Computed values

Within HSE06@PBE, Al3Ta3N8 [P-6] (at 10 GPa) is found to have a theoretical smallest direct gap of 3.003 eV.
Within DFT (PBE), MgPb<sub>6</sub>Se<sub>8</sub>Zn [No. 10] (remark: doubtful: the gap is so narrow that the bands may be inverted) is found to have an electron effective mass of 0.22 electron masses.